Simulation summary

LAK predicts that Cl in place of O in a stack of (010) monoclinic ZrO2 between (001) TiN electrodes (2.3 Å from the outermost electrode layer at interface 1, site with 1 Ti + 2 Zr nearest neighbours, areal density 9.2×10¹³ cm⁻²) (remark: one site in one model; includes another atom's leaving its site; the oxide holds a little charge at the Fermi level; only its sign was checked against measurements) has a shift in electron barrier height (positive if the EWF increases) of 0.01 eV.
PBE0-D3(BJ)//ωB97X-D3(BJ) gives the gas-phase dissociation CoHF → CoF + H (remark: not checked against measurements; a ground state's spin is unsure) a bond dissociation energy (BDE) at 0 K of 2.90 eV.